First-principles data

Compound; System; Method; Remark; Result
(101̄0) surface of β-Si₃N₄ bearing 4.5 NH₂ and 4.5 NH per square nanometer; "band of the C-H stretch of CH3 bonded to N (the lower in wavenumber of 2 such; 3 modes per cell) at the reacting site after the step N-H* + Hf(NMe2)4 → N-Hf(NMe2)3* + HNMe2, cell area 1.3 nm²"; DFT (PBEsol); "not checked against measurements; the product may have lower forms"; infrared intensity (per cell, field normal to the surface) 32 km/mol
bare molybdenum (110) substrate; band of the antisymmetric N-H stretch of NH2 bonded to two Mo (one mode per cell) at the reacting site before the step NH2* → NH* + H* (earlier: NH2 is adsorbed alone), cell area 1.1 nm²; r2SCAN+rVV10; not checked against measurements; infrared intensity (per cell, field normal to the surface) 0.0 km/mol
hydroxylated m-HfO₂(1̄11) with 2.3 terminal and 2.3 bridging OH groups per nm²; "band of the bend of OH bonded to two Hf (the highest in wavenumber of 4 such; one mode per cell) at the reacting site after the step O-HfCl3* + H2O → O-HfCl2(OH)* + HCl (earlier: HfCl4 binds at O-H and loses Cl as HCl), cell area 1.3 nm²"; r2SCAN+rVV10; "not checked against measurements; the product may have lower forms"; infrared intensity (per cell, field normal to the surface) 56 km/mol
bare iridium (111) substrate; band of the C-C stretch of CH3 bonded to C (one mode per cell) at the reacting site before the step Et* + H* → C2H6 (earlier: C2H6 dissociates at a bond to H), cell area 1.0 nm²; DFT (PBEsol); not checked against measurements; infrared intensity (per cell, field normal to the surface) 1.8 km/mol
α-cristobalite SiO2(101) with 4.9 single silanols per nm²; "band of the Mo-N stretch of N bonded to C and Mo (mixed with the C-N stretch of N bonded to C and Mo; rock of CH3 bonded to C; one mode per cell) at the reacting site after the step O-H* + Mo(NtBu)2(NMe2)2 → O-Mo(NtBu)2(NMe2)* + HNMe2, 1.6 nm² cell"; DFT (PBEsol); "not checked against measurements; the product may have lower forms"; infrared intensity (per cell, field normal to the surface) 17 km/mol
bare GaN(10-10); "band of the Ga-N stretch of N bonded to three Ga and Hf (mixed with the antisymmetric Hf-N stretch of N bonded to three Ga and Hf; symmetric Ga-N stretch of N bonded to three Ga and Hf; the lower in wavenumber of 2 such; one mode per cell) at the reacting site after the step HfCl4 → HfCl3* + Cl*, 1.0 nm² cell"; r2SCAN+rVV10; "not checked against measurements; the product may have lower forms"; infrared intensity (per cell, field normal to the surface) 0.9 km/mol
bare ruthenium (0001) substrate; "band of the skeletal bend at C bonded to O and W (mixed with the skeletal bend at C bonded to O, two Ru and W; skeletal bend at W bonded to five C and four Ru; the lower in wavenumber of 2 such; 2 modes per cell) at the reacting site after the step W(CO)6 → W(CO)5* + CO*, cell area 1.0 nm²"; r2SCAN+rVV10; "not checked against measurements; the product may have lower forms"; infrared intensity (per cell, field normal to the surface) 0.5 km/mol
otherwise clean Si(001)-(2×1) surface; band of the wag of SiH2 bonded to two Ge (one mode per cell) at the reacting site before the step SiH2* → SiH* + H* (bridging neighbouring atoms of two dimers in one row (Ge and Ge)), cell area 2.4 nm²; DFT (PBEsol); not checked against measurements; infrared intensity (per cell, field normal to the surface) 0.0 km/mol
α-Al₂O₃(0001) (hydroxylated, bridging OH: 15.3 nm⁻²); band of the O-H stretch of hydrogen-bonded OH bonded to two Al (one mode per cell) at the reacting site after the step O-SiMe3* + Al2Me6 → O-Al2Me5* + SiMe4 (earlier: SiMe3(NMe2) binds at O-H and loses NMe2 as HNMe2), cell area 1.4 nm²; r2SCAN+rVV10; "not checked against measurements; the product may have lower forms"; infrared intensity (per cell, field normal to the surface) 180 km/mol
zincblende ZnS(110) surface with one H₂S adsorbed per surface Zn atom and 1/3 of the molecules dissociated to SH + H; "band of the S-H stretch of weakly hydrogen-bonded SH2 bonded to Zn (the 3rd highest in wavenumber of 3 such; 2 modes per cell) at the reacting site before the step S-H* + SiMe3(NMe2) → S-SiMe3* + HNMe2, cell area 1.2 nm²"; r2SCAN+rVV10; not checked against measurements; infrared intensity (per cell, field normal to the surface) 0.5 km/mol
amorphous InGaZnO₄ slab bearing 6.9 OH per square nanometer of surface; "band of the bend of OH bonded to Ga (the higher in wavenumber of 2 such; one mode per cell) at the reacting site before the step O-ZrCl3* + H2O → O-ZrCl2(OH)* + HCl (earlier: ZrCl4 binds at O-H and loses Cl as HCl), cell area 1.2 nm²"; DFT (PBEsol); "not checked against measurements; one small patch, and a learned potential made the glass; other bonds also changed, which the equation doesn't show; rough, from few k-points"; infrared intensity (per cell, summed over both in-plane directions) 110 km/mol